{"formula": "amorphous InGaZnO4 of low density (5.53 g/cm³)", "case": "O atom (bonded to 1 Ga and 3 Zn at 1.88 to 2.04 Å), defect-free, quenched sample 8", "xc": "r2SCAN meta-GGA", "remark": "such values missed their lab check; a learned potential made the glass", "NQCC C_Q for ¹⁷O [MHz]": -2.00, "η (EFG)": 0.30}
{"formula": "Ca and Si co-doped wurtzite Al0.75Sc0.25N (4.17% and 4.17% of cation sites, respectively)", "case": "zero pressure, one Al32Sc12Si2Ca2N48 SQS, single-domain state", "xc": "DFT-LDA", "remark": "not checked against measurements", "elastic constant C11 [GPa]": 307, "elastic constant C12 [GPa]": 154, "elastic constant C13 [GPa]": 133, "elastic constant C33 [GPa]": 228, "elastic constant C44 [GPa]": 96}
{"formula": "hydroxylated monoclinic ZrO2(-111), with 4.5 bridging OH per nm²", "case": "reaction C4H9S* + H* → BuSH at a full inhibitor layer of butanethiol (bound by BuSH + OH* → C4H9S* + H2O; 3.0 per nm²), 1.33 nm² cell", "xc": "ωB97M-V//r2SCAN+rVV10", "remark": "r2SCAN+rVV10 missed its lab check on layers' densities and losses", "activation energy Ea [eV]": 1.10, "reaction energy with products adsorbed [eV]": 1.01, "ΔE_rxn to the separated products [eV]": 2.14, "energy required to desorb the gaseous product [eV]": 1.13}
{"formula": "hydrogen-terminated silicon (110) surface with one H atom on each topmost Si", "case": "reaction Si-H* + SiH3Me → Si-SiH2Me* + H2 (SiH3Me = methylsilane), supercell area of 1.25 nm²", "xc": "ωB97M-V//r2SCAN+rVV10", "remark": "r2SCAN+rVV10 missed its lab check on barriers; a lower path may exist", "activation energy from the adsorbed state [eV]": 2.83, "ETS relative to the separated reactants [eV]": 2.58}
{"formula": "HfO2/SiO2/(001) Si heterostructure", "case": "Si atom (bonded to 1 H at 1.47 Å, 2 O at 1.62 to 1.63 Å and 1 Si at 2.39 Å; bonded to the added H; 0.1 Å into the amorphous SiO2 from the Si/SiO2 interface at the channel's upper face) at interstitial H (charge +1; 1.3 Å into the amorphous SiO2 from the Si/SiO2 interface at the channel's upper face) in a stack", "xc": "r2SCAN ΔSCF on HSE06 geometries", "remark": "atoms' shifts narrowly missed their lab check; one small model of the interface; the frozen core made Si's shifts 12% too large in test molecules", "defect-induced shift in the Si 2p binding energy of the same atom [eV]": 0.38}
{"formula": "amorphous Al2O3 with 7.2 OH per nm²", "case": "reaction [C2H3O2]* + Ru(tmm)(CO)3 → [C2H3O2]Ru(tmm)(CO)2* + CO (Ru(tmm)(CO)3 = tricarbonyl(trimethylenemethane)ruthenium) at a full inhibitor layer of acetic acid (bound by AcOH + OH* → C2H3O2* + H2O; 5.4 per nm²), 1.11 nm² cell", "xc": "HSE06-D3(BJ)//r2SCAN+rVV10", "remark": "not checked against measurements; an unconfirmed saddle; one patch of a glass that a learned potential made; the reference layer relaxed to a lower form; the slab has a lower form", "ETS relative to the separated reactants [eV]": 1.29, "activation energy from the adsorbed state [eV]": 1.80}
{"formula": "α-cristobalite SiO2(101) with 4.9 single silanols per nm²", "case": "O atom (in C6H17N2OZr; bonded to H and Zr; accepting an H bond from O) of the adsorbed product of the step O-Zr(NEtMe)3* + H2O → O-Zr(NEtMe)2(OH)* + HNEtMe (earlier: Zr(NEtMe)4 binds at O-H and loses NEtMe as HNEtMe), coverage 0.61 per nm²", "xc": "r2SCAN on r2SCAN+rVV10 geometries", "remark": "the product may have lower forms", "net Bader charge of the oxygen atom in the ground state [e]": -1.30, "net Bader charge of the core-ionized oxygen atom, core-hole charge included [e]": -0.79, "number of electrons gained by the adsorbate on core-hole formation from Bader analysis, which overestimates the charge transfer": 0.13}
{"formula": "gaseous ZrF(OH)", "case": "name: fluoro(hydroxo)zirconium", "xc": "PBE0-D3(BJ)//ωB97X-D3(BJ)", "remark": "not checked against measurements; a ground state's spin is unsure; not a one-electron transition, so may not be a spectrum's first strong band", "ionization energy without geometry relaxation [eV]": 6.93}
{"formula": "the gas-phase dissociation Sc(OMe)3 → Sc(OMe)2 + OCH3", "xc": "ωB97M-V//ωB97X-D3(BJ)", "remark": "not checked against measurements", "D_0 [eV]": 4.84}
{"formula": "the aqueous cleavage of the Si-O bond of Si(C2H5)(OH)2-OSiH3 (a cluster model of a low-k film or a silane's monolayer) by HF", "case": "3 further explicit waters, etchant at 1 mol/L, associative path", "xc": "B3LYP-D4/C-PCM", "remark": "this method missed its lab check", "Gibbs energy change at 25 °C on going from the structure at the foot of the ωB97M-V barrier to the one at its top [kJ mol⁻¹]": 76.9}
{"formula": "the reaction cyclo[CH2CH2CH2CH2CH2]* → cyclo[CH2CH2CH2CH2CH]* + H* on Si-terminated NbSi2(10-12)", "xc": "harmonic transition-state theory on optB88-vdW//rev-vdW-DF2", "remark": "the same calculation in rev-vdW-DF2 missed its lab check on barriers", "log10 k_fwd (s⁻¹) at 200 °C": -1.3, "log10 k_fwd (s⁻¹) at 300 °C": 0.9, "log10 k_fwd (s⁻¹) at 400 °C": 2.5, "log10(k_rev/s⁻¹) at 300 °C, per site at unit coverages": -0.8, "log10 of the reactive sticking coefficient at 300 °C": -10.4}
{"formula": "cubic zinc telluride (ZnTe)", "sg": "F-43m, no. 216", "case": "(110) APB with an in-plane rigid-body translation, after a lateral shift from the ideal structure", "xc": "r2SCAN meta-GGA", "excess volume per unit fault area, ΔV/A [Å]": 0.322}
{"formula": "free-standing HfO2 slab (parent phase: monoclinic P21/c, orientation: (111), cation layers: 5)", "case": "+1.5% equibiaxial strain, adsorbate-free", "xc": "LDA on r2SCAN+rVV10 geometries", "remark": "not checked against measurements", "surface energy σ (mean of both faces, relative to the equally strained crystal) [J m-2]": 1.7, "excess energy over the strain-free bulk monoclinic polymorph (P21/c) [meV per cation]": 560.1, "E_bulk(parent crystal, same strain) − E_bulk(monoclinic P21/c, unstrained) [meV per cation]": 30.3, "absolute difference in E_vac between the top and bottom surfaces [eV]": 0.00}
{"formula": "P21/c ZrO2 with 3.12% of the cations replaced by C", "case": "stress-free, Zr31CO64 SQS supercell, one configuration", "xc": "r2SCAN meta-GGA", "remark": "not checked against measurements", "short lattice constant of the pseudocubic cell [Å]": 5.171, "intermediate pseudo-cubic cell parameter [Å]": 5.206, "pseudocubic long-axis length [Å]": 5.342}
{"formula": "w-GaN:Sc with Sc at 25% of cation sites", "case": "stress-free, Ga36Sc12N48 SQS supercell, one configuration", "xc": "r2SCAN+rVV10", "(Z*11 + Z*22)/2 of Ga, mean, with axis 3 along c [e]": 2.69, "mean Z*33 of Ga (3 ∥ c) [e]": 2.79, "(Z*11 + Z*22)/2 of Sc, mean, with axis 3 along c [e]": 3.02, "mean Z*33 of Sc (3 ∥ c) [e]": 3.30, "(Z*11 + Z*22)/2 of N, mean, with axis 3 along c [e]": -2.77, "mean Z*33 of N (3 ∥ c) [e]": -2.92}
{"formula": "CaF2", "sg": "Fm-3m", "case": "P migration by the interstitial mechanism, path: the lowest for long-range travel within one plane, charge -1", "xc": "HSE06 hybrid DFT", "remark": "a rival form or path lies close; not checked against measurements", "pressure derivative of the migration barrier, dE_m/dP [Å3]": -2.1, "strain derivative of the migration barrier for biaxial strain in the (001) plane (tensile positive), minimum over orientations [meV/%]": -80, "biaxial strain sensitivity of the activation energy for migration, (001) plane, tension positive, signed maximum over orientations [meV/%]": 65, "lower limit over orientations of the slope of hopping barrier versus tensile strain, uniaxial loading along [110] [meV/%]": -136, "max. dE_m/dε over orientations (uniaxial stress ∥ [110], tensile ε > 0) [meV/%]": 94}
{"formula": "H⁺ release from [BiCl(H2O)7]²⁺ yielding [BiCl(OH)(H2O)4]⁺ + 2 H2O in water", "xc": "PBE0-D3(BJ)/SMD//B3LYP-D4 with no outer waters and a literature proton hydration energy", "remark": "the same calculation in ωB97M-V/SMD missed its lab check; the method's mean absolute error on like measurements is 4.1 log units", "acid dissociation exponent at 25 °C": 0.8}
{"formula": "dissociative ionization of gaseous BH(NH2)2 by electron impact to give BH(NH2) + NH2⁺ + 2 e⁻", "xc": "CCSD(T)//ωB97X-D3(BJ)", "remark": "not checked against measurements", "thermochemical threshold Eth(0 K) [eV]": 16.60}
{"formula": "gas-phase reaction [Pb(NEtMe)2]2 → 2 Pb(NEtMe)2", "xc": "r2SCAN-D4//PBE0-D3(BJ)", "remark": "not checked against measurements", "dissociation enthalpy at 298 K [kJ mol⁻¹]": 129.6}
{"formula": "Cu", "sg": "Fm-3m", "case": "Al migration by the vacancy mechanism, on Cu's site, paired with a vacancy of Cu", "xc": "r2SCAN meta-GGA", "remark": "not checked against measurements", "activation energy for migration in three dimensions [eV]": 0.77, "highest saddle-point energy for solute jumps, relative to the most stable solute–vacancy pair [eV]": 0.67, "solute–vacancy binding enthalpy at 0 K (positive when the pair is bound) [eV]": 0.05}
{"formula": "the aqueous equilibrium [HfCl2(OH)4]²⁻ + Cl⁻ + H⁺ ⇌ [HfCl3(OH)3]²⁻ + H2O", "xc": "PBE0-D3(BJ)/SMD//B3LYP-D4 with no outer waters and a literature proton hydration energy", "remark": "not checked against measurements, and ωB97M-V/SMD's mean absolute error on binding constants is 8.1 log units", "base-10 logarithm of the equilibrium constant at 25 °C": 12.8}
{"formula": "a parallel bilayer of SnS2 on GaS in AbbA BcA stacking", "case": "sites lettered from the bottom, anions in capitals, strained to a common lattice", "xc": "HSE06-D3(BJ) on r2SCAN+rVV10 geometries", "remark": "not checked against measurements", "potential step (top vacuum minus bottom vacuum) [mV]": -15.1}
{"formula": "amorphous In-Ga-Zn oxide (In:Ga:Zn = 2:1:1)", "case": "In atom (bonded to 5 O; 3.30 Å from the defect) at interstitial H (charge -1; as H on metal; nearest metals Zn at 1.7 Å, Zn at 1.7 Å, In at 2.5 Å, Ga at 3.0 Å and Zn at 3.2 Å)", "xc": "r2SCAN meta-GGA", "remark": "not checked against measurements; a learned potential made the glass; usually not the lowest form at this charge; without the cell's charged background, about 0.2 eV higher per unit of positive charge; with the core hole its sign may differ", "initial-state In 1s core-level shift (CLS) from the mean In binding energy in the defect-free film [eV]": 0.00, "In 1s BE shift (initial state only, same atom, defective minus pristine) [eV]": 0.03}
{"formula": "decomposition of surface-bound BBB to surface-bound B2 and boron adatom on Ir(111)", "xc": "rev-vdW-DF2", "remark": "not checked against measurements", "ΔE_rxn (species adsorbed separately) [eV]": -0.12}
{"formula": "gas-phase reaction AlH(CH3)2 → Al(CH3)2 + H", "xc": "optB88-vdW//PBE0-D3(BJ)", "remark": "not checked against measurements", "enthalpy of reaction at 298 K [kJ mol⁻¹]": 346.4}
{"formula": "the gas-phase reaction MoO2F2 + NH3 → MoO2F(NH2) + HF", "xc": "PBE0-D3(BJ)", "remark": "not checked against measurements; the saddle lies below the separated products; the barrier from the reactants' complex may be much higher", "one-step activation enthalpy at 298 K relative to the separated reactants [kJ mol⁻¹]": 35.6, "entropy of activation at 298 K and 1 bar (elementary step, from separated reactants) [J/(mol K)]": -145}
{"formula": "Si dangling bond with two Si and one O back bonds near the Si(001)/Al2O3 interface", "case": "at a depth of 0.6 Å in Si, measured from interface 1 between its upper (001) face and Al2O3", "xc": "r2SCAN meta-GGA", "remark": "one site in one model; shallow levels aren't counted", "stable charge state q for EF = EV (Si) [e]": 1, "q(EF = EC), Si [e]": -1}
{"formula": "HCl on clean W(110)", "case": "0.88 intact molecules per nm²", "xc": "r2SCAN+rVV10", "remark": "at best metastable, as a reacted form is lower in r2SCAN+rVV10", "surface deformation energy [eV]": 0.05, "adsorbate preparation energy [eV]": 0.00, "adsorbate-surface interaction energy E_int at the adsorbed geometry [eV]": -0.48, "nonlocal dispersion contribution to the adsorption energy [eV]": -0.18, "change in zero-point vibrational energy on adsorption [eV]": 0.03, "maximum adsorbate vibrational wavenumber (harmonic approximation) [cm^-1]": 2771}
{"formula": "gaseous GeMeI⁻", "case": "doublet, anion of: iodo(methyl)germanium", "xc": "ωB97X-D3(BJ)", "internuclear separation R(Ge–C) [Å]": 2.033, "internuclear separation R(Ge–I) [Å]": 2.701, "angle C-Ge-I [degrees]": 93}
{"formula": "the reaction CH2CHCCH2* + O* → CH2CHCCH* + OH* on Mo(110)", "xc": "rev-vdW-DF2", "remark": "this method missed its lab check; a lower path, on which other bonds change too, may exist", "activation barrier from reactants adsorbed at infinite separation [eV]": 1.57}
{"formula": "gas-phase reaction HfEt4 + H2S → HfEt3(SH) + C2H6", "xc": "transition-state theory on PBE0-D3(BJ)", "remark": "not checked against measurements; the barrier from the reactants' complex may be much higher", "log10 of the reaction frequency per molecule (s⁻¹) in 100 Pa of co-reactant at 200 °C": 1.4, "log10 of the reaction frequency per molecule (s⁻¹) in 100 Pa of co-reactant at 300 °C": 1.5, "log10 of the reaction frequency per molecule (s⁻¹) in 100 Pa of co-reactant at 400 °C": 1.5}
{"formula": "a-InGaZnO (In:Ga:Zn = 2:2:1)", "case": "O atom (bonded to 1 In and 2 Ga; 2.79 Å from the defect) at interstitial H (charge +1; as a hydroxyl; nearest metals In at 2.3 Å, Ga at 2.6 Å, In at 2.6 Å, In at 2.7 Å and Ga at 2.9 Å)", "xc": "r2SCAN meta-GGA", "remark": "not checked against measurements; a learned potential made the glass; without the cell's charged background, about 0.2 eV higher per unit of positive charge; with the core hole its sign may differ", "initial-state O 1s core-level shift (CLS) from the mean O binding energy in the defect-free film [eV]": -0.18, "O 1s BE shift (initial state only, same atom, defective minus pristine) [eV]": -0.17}